- Co17FeNd2Si8 (space group No. 69): r2SCAN meta-GGA mean atomic volume 12.4 Å3/atom
- AlRhTa (space group No. 62): r2SCAN meta-GGA mean atomic volume 15.5 Å3/atom